Calculated properties

[r2SCAN] Sc2Te (Pnma), (101) surface, ending in Sc over Sc, Te, Sc, Te and Sc: surface energy = 1.04 J/m²
[r2SCAN] NiAs-type RhBi (P63/mmc), (0001) surface, ending in Rh over Bi: work function = 4.05 eV